DFT results

## Sr2MnFeO6 (P4/mmm, tetragonal)
DFT-PBEsol results
density of states N(E) averaged over approximately EF ± 0.4 eV: 0.346 states/eV per atom
spin polarisation in the vicinity of the Fermi level: 34.86 %
largest atomic spin magnetic moment: 2.716 μB

## WRh3 (P63/mmc, hexagonal), rhenium replacing tungsten (Re_W), dopant: Re, 25%
TM results
density of states N(E) averaged over approximately EF ± 0.4 eV: 0.782 states/eV per atom

## TiIrSi (P-6m2, hexagonal)
DFT (LDA) results
density of states N(E) averaged over approximately EF ± 0.4 eV: 0.659 states/eV per atom

## AmSb (americium antimonide) (R-3m, rhombohedral), Zr atom occupying an Am lattice site, 1 of 14 replaced
DFT-r2SCAN results
density of states N(E) averaged over approximately EF ± 0.4 eV: 1.711 states/eV per atom
spin polarisation in the vicinity of the Fermi level: 7.73 %
total magnetization of the cell: 6.594 μB
largest atomic spin magnetic moment: 6.507 μB

## Hf6PdIn2 (P-62m, hexagonal), neutral hydrogen interstitial (H_i), supercell of 27 atoms
DFT-PBEsol results
density of states N(E) averaged over approximately EF ± 0.4 eV: 0.896 states/eV per atom

## Na2MnSnO4 (P2/m, monoclinic), iron replacing manganese (Fe_Mn), substitution level 1/4
DFT-PBEsol results
density of states N(E) averaged over approximately EF ± 0.4 eV: 0.214 states/eV per atom
spin polarisation in the vicinity of the Fermi level: 13.94 %
total magnetization of the cell: 19.02 μB
largest atomic spin magnetic moment: 4.253 μB

## SrAu2Ga2 (Cmme, orthorhombic), mercury replacing gallium (Hg_Ga) (5-fold site), substitution level 1/12
DFT-PBEsol results
density of states N(E) averaged over approximately EF ± 0.4 eV: 0.430 states/eV per atom

## T′-La2CuO4 (I4/mmm, tetragonal), gold replacing copper (Au_Cu), substitution level 1/5
DFT-HSE06 results
density of states N(E) averaged over approximately EF ± 0.4 eV: 0.085 states/eV per atom